Computed values

Formula; System; Functional; Remark; Result
H adatom on Ir(211) already carrying 9.1 O atoms/nm²; cell cross-section 1.09 nm^2; rev-vdW-DF2; "this method missed its lab check on clean surfaces; the layer rearranges into a lower form than its reference; the search may have missed a lower arrangement of the layer"; "formation energy referenced to gas-phase H2 -0.41 eV; change in adsorbate binding energy from the clean surface (positive = weakened, negative = strengthened) 0.36 eV"
extra titanium atom in an interstitial position near the (001) Si/SiO2 boundary (atomistic model 2); 1.0 Å into the Si from interface 1, bonded to 3 O + 1 Si at charge +2, bonded to 3 O + 1 Si at charge -1, Fermi level at the VBM of Si, against hcp Ti; hybrid DFT (HSE06); "one site in one model; not converged with the cell's size; a hybrid's energy for a metal is a doubtful reference; not checked against measurements"; ΔHf (q = +2) -0.04 eV
hydrogen interstitial defect in a-In-Ti-O, In/Ti = 5/1; site mean, EF set to the CBM, μ = ½E(H2); DFT (r2SCAN); "a learned potential made the glass; not checked against measurements; single trapped electrons weren't searched, and may be lower in hybrids; some of its traps are shallow in r2SCAN, and may ionise in a larger cell"; charged-state formation energy (q = -1) 0.59 eV
cyclo[CCCHCHCHCH]* on Rh(100); -; RPBE//rev-vdW-DF2; the same calculation in rev-vdW-DF2 missed its lab check; energy of formation from CH4(g) and H2(g) 7.34 eV
Si vacancy near the interface of Al2O3 on the (0001) face of 4H-SiC; 0.8 Å into the 4H-SiC from interface 1, the Si face, (0001), of 4H-SiC against Al2O3, at a site bonded to 3 C + 1 O, Fermi level at the VBM of 4H-SiC, against Si; DFT (r2SCAN); "one site in one model; the defect moves or rebonds away from this site; a broken-symmetry spin state; not checked against measurements"; ΔHf (q = 0) 8.10 eV
SiH2CH3/Si-terminated NbSi2(10-12) with an Cl precoverage of 9.1 nm⁻²; cell cross-section 1.53 nm^2; r2SCAN+rVV10//rev-vdW-DF2; "the same calculation in rev-vdW-DF2 missed its lab check on clean surfaces; the surface itself rearranges; the layer rearranges into a higher form than its reference, and a lower one may exist; the layer has a lower arrangement that the search missed; the search may have missed a lower arrangement of the layer; may include a further rebuilding of the surface"; "E_form (ref. CH4(g), SiH4(g), H2(g)) 0.34 eV; change in adsorbate binding energy from the clean surface (positive = weakened, negative = strengthened) 1.22 eV"
Al(N(CH3)2)Cp adsorbed on Al-terminated D023-ZrAl3(110); -; r2SCAN+rVV10//rev-vdW-DF2; the same calculation in rev-vdW-DF2 missed its lab check; energy of formation from Al(s), CH4(g), NH3(g) and H2(g) 6.22 eV
near-interfacial oxygen vacancy in the Al2O3/Ge(001) system; 0.6 Å into the amorphous Al2O3 from interface 2, the lower (001) face of Ge against Al2O3, at a site bonded to 1 Al + 2 Ge, Fermi level at the VBM of Ge, against O2 molecules; HISS; "one site in one model; includes a wider rearrangement of the stack; not converged with the cell's size; not checked against measurements"; ΔHf (q = -2) 6.14 eV
near-interface Sn_In in an a-HfO2/a-In3GaZn2O8 stack; 6.3 Å into the amorphous In3GaZn2O8 from interface 2, at a site bonded to 5 O, Fermi level at the VBM of amorphous In3GaZn2O8, against grey Sn and tetragonal In; DFT (r2SCAN); "one site in one model; not checked against measurements"; ΔHf (q = +1) -1.12 eV
Ru(acac) adsorbed on Al/Ru-terminated RuAl(110); acac: acetylacetonate; RPBE//rev-vdW-DF2; the same calculation in rev-vdW-DF2 missed its lab check; energy of formation from Ru(s), CH4(g), H2O(g) and H2(g) 7.25 eV
cyclo[C(CH3)N(CH3)SiHN(CH3)]* on Ni(111); -; RPBE//rev-vdW-DF2; "the same calculation in rev-vdW-DF2 missed its lab check; some starts fell apart, so it may be short-lived"; formation energy referenced to gas-phase CH4, NH3, SiH4 and H2 5.24 eV
Al(CH3CH(CH2)CH3)(iPr-amd) adsorbed on Al-terminated NiAl(100); iPr-amd: N,N'-diisopropylacetamidinate; RPBE//rev-vdW-DF2; the same calculation in rev-vdW-DF2 missed its lab check; energy of formation from Al(s), CH4(g), NH3(g) and H2(g) 10.46 eV
near-interfacial Na_i defect in an a-Al2O3/a-InGa3Zn2O8 stack; 1.5 Å into the amorphous InGa3Zn2O8 from interface 2, bonded to 5 O + 1 Zn at charge +1, Fermi level at the VBM of amorphous InGa3Zn2O8, against bcc Na; HISS; "one site in one model; includes a wider rearrangement of the stack; the defect moves or rebonds away from this site; a hybrid's energy for a metal is a doubtful reference; not checked against measurements"; ΔHf (q = +1) -4.83 eV
CCHCHC on Al-terminated Ni2Al3(10-11); -; r2SCAN+rVV10//rev-vdW-DF2; the same calculation in rev-vdW-DF2 missed its lab check; energy of formation from CH4(g) and H2(g) 4.98 eV
Sb on Si's site near the interface of SiO2 on Si0.75Ge0.25(001) strained to Si; 1.7 Å into the amorphous SiO2 from interface 1, at a site bonded to 4 O, Fermi level at the VBM of Si0.75Ge0.25, against rhombohedral Sb and Si; hybrid DFT (HSE06); "one site in one model; not checked against measurements"; ΔHf (q = -1) 5.81 eV
gallium on the arsenic site near the interface of Al2O3 on cation-terminated In0.5Ga0.5As(001); 7.9 Å into the In0.5Ga0.5As from interface 2, the lower cation-terminated (001) face of In0.5Ga0.5As against Al2O3, at a site bonded to 2 Ga + 2 In, Fermi level at the VBM of In0.5Ga0.5As, against α-Ga and grey As; DFT (r2SCAN); "one site in one model; not converged with the cell's size; not checked against measurements"; ΔHf (q = +2) 2.78 eV
fluorine interstitial defect in a-Ga-Zn-O, Ga/Zn = 1/1; site mean, EF set to the CBM, μ = ½E(F2); DD-PBE0; "a learned potential made the glass; not checked against measurements"; charged-state formation energy (q = -1) -4.27 eV
Cl_O defect in a-In-Ga-Zn-O with a cation ratio of In:Ga:Zn = 2:3:1; O site, host distances d(O–Ga) = 1.88, 2.02 Å, d(O–Zn) = 2.12 Å, d(O–In) = 2.22 Å, EF = E_CBM, μ = ½E(Cl2) and ½E(O2); hybrid DFT (HSE06); "a learned potential made the glass; not checked against measurements; one site in one model; includes a lasting rearrangement of the glass"; charged-state formation energy (q = +1) 2.24 eV
SiHCl2 adsorbed on Si-terminated IrSi(011) (axes b < a < c) precovered with 2.5 CH2CHCH2 per nm²; 1.57 nm² cell; RPBE//rev-vdW-DF2; the same calculation in rev-vdW-DF2 missed its lab check on clean surfaces; E_form (ref. HCl(g), SiH4(g), H2(g)) -1.34 eV
Mo on Al's site near the interface of amorphous Al2O3 on amorphous InGaZnO4; 0.6 Å into the amorphous Al2O3 from interface 2, at a site bonded to 4 O, Fermi level at the VBM of amorphous InGaZnO4, against bcc Mo and fcc Al; HISS; "one site in one model; includes a wider rearrangement of the stack; not converged with the cell's size; an unsure charge correction; a hybrid's energy for a metal is a doubtful reference; not checked against measurements"; ΔHf (q = +3) -4.75 eV
PH adsorbed on Al/Cu-terminated θ-CuAl2(101); -; RPBE//rev-vdW-DF2; the same calculation in rev-vdW-DF2 missed its lab check; energy of formation from PH3(g) and H2(g) -0.39 eV
near-interface La_Si in an a-La2O3/a-SiO2 stack; 0.6 Å into the amorphous SiO2 from interface 1, at a site bonded to 4 O, Fermi level at the VBM of amorphous La2O3, against double hcp La and Si; hybrid DFT (HSE06); "one site in one model; a hybrid's energy for a metal is a doubtful reference; not checked against measurements"; ΔHf (q = -1) 2.43 eV
Hf(HI)NI3/HfN(100) with mixed Hf/N termination; -; r2SCAN+rVV10//rev-vdW-DF2; the same calculation in rev-vdW-DF2 missed its lab check; energy of formation from Hf(s), HI(g), NH3(g) and H2(g) -9.78 eV
a C vacancy near the interface of SiO2 on 4H-SiC(11-20); 5.3 Å into the 4H-SiC from interface 1, at a site bonded to 4 Si, Fermi level at the VBM of 4H-SiC, against graphite; hybrid DFT (HSE06); "one site in one model; not checked against measurements"; "ΔHf (q = +2) 1.61 eV; ΔHf (q = +1) 3.14 eV; ΔHf (q = 0) 4.73 eV; ΔHf (q = -1) 7.55 eV; ΔHf (q = -2) 10.33 eV"